aqueous cleavage of the Ge-N bond of Ge(OH)3-NHGeH3 (a cluster model of germanium oxynitride) by HF, plus 3 explicit H2O, etchant conc. 1 M, proceeding associatively by PBE0-D3(BJ)/SMD//B3LYP-D4 (remark: this method missed its lab check) => G_rel of the reactant complex (RC) at 25 °C, with the infinitely separated reactants set to zero -1.3 kJ mol⁻¹, ΔG‡(TS1) vs. separated reactants (Ge–F formation, 25 °C) 14.0 kJ mol⁻¹, ΔG(separated reactants → intermediate adduct) at 25 °C -28.2 kJ mol⁻¹, Gibbs energy of the Ge–N cleavage transition state (TS2) at 25 °C measured from the reactants at infinite separation 10.1 kJ mol⁻¹, product-complex free energy at 25 °C, referenced to the free reactants -35.4 kJ mol⁻¹